{"compound": "Ti3Fe5RuSi3", "space_group": "Imm2", "method": "RPA@r2SCAN", "mixing energy relative to TiFe2Si and TiRu2Si in the Fm-3m structure [meV atom⁻¹]": 22.49}